Simulation summary

r²SCAN predicts that Sr3Au2Ge4 in C2/m has an electrons per atom (filled shells, Au 5d) of 9.7, a band centre from the Fermi level (filled shells, Au 5d) of -5.05 eV, an electrons per atom (filled shells, Ge 4s) of 1.6, a band centre from the Fermi level (filled shells, Ge 4s) of -8.58 eV, an electrons per atom (filled shells, Ge 4p) of 3.4 and a band centre from the Fermi level (filled shells, Ge 4p) of -2.64 eV.

r²SCAN gives IrY$_{4}$ in No. 87 an electrons per atom (filled shells, Y 4d) of 2.0, a band centre from the Fermi level (filled shells, Y 4d) of -1.49 eV, an electrons per atom (filled shells, Ir 5d) of 8.1 and a band centre from the Fermi level (filled shells, Ir 5d) of -2.75 eV.

r2SCAN+rVV10 gives Co(BrO4)2·6H2O in P-3m1 an electrons per atom (filled shells, Co 3d) of 7.2, a band centre from the valence band top (filled shells, Co 3d) of -1.61 eV, an electrons per atom (filled shells, H 1s) of 0.3, a band centre from the valence band top (filled shells, H 1s) of -8.89 eV, an electrons per atom (filled shells, Br 4p) of 1.7 and a band centre from the valence band top (filled shells, Br 4p) of -8.88 eV.

r²SCAN predicts that Ga$_{2}$V$_{3}$C in No. 213 has an electrons per atom (filled shells, C 2p) of 3.3 and a band centre from the Fermi level (filled shells, C 2p) of -4.25 eV.

r²SCAN predicts that CuGd$_{3}$O$_{6}$ in No. 2 has an electrons per atom (filled shells, O 2p) of 4.9 and a band centre from the valence band top (filled shells, O 2p) of -2.07 eV.

r²SCAN predicts that LaCuSnSeS2 in Cmcm has an electrons per atom (filled shells, La 5d) of 1.8, an electrons per atom (filled shells, La 4f) of 0.2, a band centre from the valence band top (filled shells, La 4f) of -1.58 eV, an electrons per atom (filled shells, Cu 3d) of 9.7, a band centre from the valence band top (filled shells, Cu 3d) of -1.98 eV and an electrons per atom (filled shells, Sn 5s) of 1.9.

r²SCAN predicts that Ga$_{2}$RhMg$_{3}$Y$_{3}$ in No. 189 has an electrons per atom (filled shells, Ga 4p) of 3.0 and a band centre from the Fermi level (filled shells, Ga 4p) of -1.43 eV.

r2SCAN+rVV10 gives BiAu$_{2}$Sr$_{2}$P in No. 187 an electrons per atom (filled shells, Au 5d) of 9.7, a band centre from the Fermi level (filled shells, Au 5d) of -5.24 eV, an electrons per atom (filled shells, Bi 6s) of 1.8, a band centre from the Fermi level (filled shells, Bi 6s) of -11.64 eV, an electrons per atom (filled shells, Bi 6p) of 4.4 and a band centre from the Fermi level (filled shells, Bi 6p) of -3.02 eV.

r2SCAN+U+rVV10 predicts that WTl$_{2}$CsBr$_{8}$ in No. 10 has an electrons per atom (filled shells, Cs 5p) of 6.0, a band centre from the Fermi level (filled shells, Cs 5p) of -7.38 eV, an electrons per atom (filled shells, Tl 6s) of 1.8, a band centre from the Fermi level (filled shells, Tl 6s) of -4.11 eV, an electrons per atom (filled shells, Tl 6p) of 1.0 and an electrons per atom (filled shells, W 5d) of 4.4.

r²SCAN predicts that RhTi$_{2}$Zr in No. 71 has an electrons per atom (filled shells, Zr 4d) of 3.1, a band centre from the Fermi level (filled shells, Zr 4d) of -2.23 eV, an electrons per atom (filled shells, Ti 3d) of 2.9, a band centre from the Fermi level (filled shells, Ti 3d) of -1.33 eV, an electrons per atom (filled shells, Rh 4d) of 8.3 and a band centre from the Fermi level (filled shells, Rh 4d) of -3.31 eV.

r²SCAN predicts that Mg2VNi3Sb3 in Cc has an electrons per atom (filled shells, Sb 5p) of 4.1 and a band centre from the valence band top (filled shells, Sb 5p) of -3.75 eV.

r²SCAN gives Pt$_{2}$PdPu in No. 123 an electrons per atom (filled shells, Pu 6d) of 2.7, a band centre from the Fermi level (filled shells, Pu 6d) of -3.78 eV, an electrons per atom (filled shells, Pu 5f) of 5.1, a band centre from the Fermi level (filled shells, Pu 5f) of -1.75 eV, an electrons per atom (filled shells, Pd 4d) of 9.2 and a band centre from the Fermi level (filled shells, Pd 4d) of -3.16 eV.